crystal, space group, case, theory, remark, result
Aurivillius-phase SrBi2Ta2O9, #36, Ir on the Bi site, HSE06, -, "distance from the Ir atom to its nearest neighbour, O (charge +6) 1.67 Å; displacement of the Ir atom from the lattice site (charge +6) 1.28 Å; distance from the Ir atom to its nearest neighbour, O (charge +4) 1.66 Å; displacement of the Ir atom from the lattice site (charge +4) 0.58 Å; distance from the Ir atom to its nearest neighbour, O (charge +3) 1.69 Å; displacement of the Ir atom from the lattice site (charge +3) 0.64 Å"
tetragonal BaO3Ti, No. 99, Ir atom occupying a Ba lattice site (Ir_Ba), HSE06, the perfect host is probably unstable at 0 K, "distance from the Ir atom to its nearest neighbour, O (charge +5) 1.66 Å; displacement of the Ir atom from the lattice site (charge +5) 0.98 Å; distance from the Ir atom to its nearest neighbour, O (charge +4) 1.71 Å; displacement of the Ir atom from the lattice site (charge +4) 0.97 Å; distance from the Ir atom to its nearest neighbour, O (charge +3) 1.91 Å; displacement of the Ir atom from the lattice site (charge +3) 0.97 Å"
cubic O3SrTi, -, Ir atom occupying a Ti lattice site (Ir_Ti), HSE06, -, "distance from the Ir atom to its nearest neighbour, O (charge 0) 1.96 Å; displacement of the Ir atom from the lattice site (charge 0) 0.00 Å; distance from the Ir atom to its nearest neighbour, O (charge -1) 2.01 Å; displacement of the Ir atom from the lattice site (charge -1) 0.00 Å"
ceria (CeO2), No. 225, Ir atom occupying a Ce lattice site (Ir_Ce), DD-RSH-CAM, this charge state isn't settled, "distance from the Ir atom to its nearest neighbour, O (charge -2) 1.97 Å; displacement of the Ir atom from the lattice site (charge -2) 1.28 Å; distance from the Ir atom to its nearest neighbour, O (charge -3) 2.02 Å; displacement of the Ir atom from the lattice site (charge -3) 1.41 Å"
hexagonal La2O3, No. 164, Ir atom occupying a La lattice site (Ir_La), DD-RSH-CAM, this charge state isn't settled, "distance from the Ir atom to its nearest neighbour, O (charge +6) 1.86 Å; displacement of the Ir atom from the lattice site (charge +6) 0.54 Å; distance from the Ir atom to its nearest neighbour, O (charge +5) 1.89 Å; displacement of the Ir atom from the lattice site (charge +5) 0.39 Å; distance from the Ir atom to its nearest neighbour, O (charge +3) 1.92 Å; displacement of the Ir atom from the lattice site (charge +3) 0.26 Å"